According to r2SCAN on HSE06 geometries, vanadium at the Ge position in argutite (germania) (charge 0, spin 1/2, about D2h symmetry) has a total spin-up minus spin-down population of the Ge atoms of 0.04 electrons, a total spin-up minus spin-down population of the O atoms of -0.02 electrons and a total spin-up minus spin-down population of the V atoms of 0.98 electrons.

At the PBEsol on HSE06 geometries level, substitutional Ta (Ta(Ge)) in diamond-cubic germanium in Fd-3m, #227 (experimental a₀, defect charge -1, spin state S = 1, approx. Td) shows a total spin-up minus spin-down population of the Ge atoms of 0.78 electrons and a total spin-up minus spin-down population of the Ta atoms of 1.22 electrons.

At the PBEsol on HSE06 geometries level, Sn on Ge's site next to interstitial H in zinc-blende SiGe in F-43m (an ordered alloy, charge 0, spin 1/2, about C3v symmetry) (remark: this charge is never the stable one; sensitive to the k-mesh) shows a total spin-up minus spin-down population of the Ge atoms of 0.39 electrons, a total spin-up minus spin-down population of the H atoms of 0.02 electrons, a total spin-up minus spin-down population of the Si atoms of 0.47 electrons and a total spin-up minus spin-down population of the Sn atoms of 0.12 electrons.

According to DD-PBE0 on HSE06 geometries, the vacancy–Ge complex (V(La)–Ge(La)) in hexagonal lanthana in P-3m1, #164 (spin-1/2 center with charge -1 and roughly C1 symmetry) (remark: this charge is never the stable one) has a total spin-up minus spin-down population of the Ge atoms of 0.00 electrons, a total spin-up minus spin-down population of the La atoms of -0.01 electrons and a total spin-up minus spin-down population of the O atoms of 1.01 electrons.

According to r2SCAN on HSE06 geometries, the Te–Ge complex (Te(Si)–Ge(Si)) in silicon-I (S = 1/2 center, net charge +1, symmetry ~C3v) (remark: probably depends on the cell's size; sensitive to the k-mesh) has a total spin-up minus spin-down population of the Ge atoms of 0.09 electrons, a total spin-up minus spin-down population of the Si atoms of 0.90 electrons and a total spin-up minus spin-down population of the Te atoms of 0.01 electrons.